Computed values

CdI2-type HfSe<sub>2</sub>
functional: r2SCAN meta-GGA
theoretical band-gap energy: 0.6 eV
experiment: band gap = 1.1 eV

Eu-Mg-Bi compound EuMg<sub>2</sub>Bi<sub>2</sub> (space group P-3m1), (0001) surface, slab thickness = 7.6 Å
functional: GGA-PBEsol
mean distance to the closest neighbouring atom: 2.929 Å
film thickness (nucleus to nucleus): 5.123 Å
smallest interatomic separation: 2.818 Å

TiTaWN<sub>3</sub> (titanium tantalum tungsten nitride) (space group P3m1), neutral tungsten antisite on the titanium site, 24 atoms per supercell, pure elements as reference
functional: PET-OMat-S (machine-learned potential)
E<sub>f</sub>: 2.6 eV

HfFeGe (hafnium iron germanide) (space group P31m), neutral germanium vacancy defect (next to 3 Fe and 6 Hf), 27 atoms per supercell, pure elements as reference
functional: GGA-PBE
remark: doubtful: it includes the strain energy of another functional's geometry
E<sub>f</sub>: 2.8 eV

rock-salt ScN(1 1 0), slab thickness = 4.7 Å
functional: PET-MAD-S 1.6 (machine-learned potential)
surface energy per unit area: 3.3 J m⁻²

La-Pd-Au compound La<sub>2</sub>Pd<sub>5</sub>Au<sub>5</sub> (space group P-3m1), lanthanum-site yttrium, 1 in every 6 substituted
functional: r2SCAN meta-GGA
DOS within ~0.4 eV of E<sub>F</sub>: 0.369 states/eV per atom

defect chalcopyrite ZnAl<sub>2</sub>Se<sub>4</sub>, neutral aluminum vacancy defect (site 1 of 2), cell size N<sub>atoms</sub> = 35
functional: SCAN
total spin moment per cell: 3 μ_B
highest spin moment of any atom: 0.386 μ_B

K2NaCl3 (space group P-3m1), Cd substituting for Na, 1 in 4
functional: GGA-PBE
theoretical largest energy gap near the Fermi level: 2.808 eV
theoretical E<sub>LUMO</sub> − E<sub>HOMO</sub>: 0.133 eV

InGaPAs (space group P3m1), arsenic-site tin (next to 3 Ga and 1 In), doped with 25% tin
functional: r2SCAN meta-GGA
theoretical E<sub>LUMO</sub> − E<sub>HOMO</sub>: 0.000 eV

Hf2CoCuGe2 (space group R3m)
functional: PET-OMat-S (machine-learned potential)
remark: without LO-TO splitting
top zone-centre optical mode: 246 cm⁻¹

Co-Al compound CoAl (space group R-3m), (10-11) surface, slab thickness = 4.7 Å
functional: GGA-PBE
magnetic moment: 0.7 μB per atom

HfZrS<sub>3</sub>Se (space group Pm), sheet, 1-layer-thick film
functional: PBE+D3(BJ)
ionization energy: 6.0 eV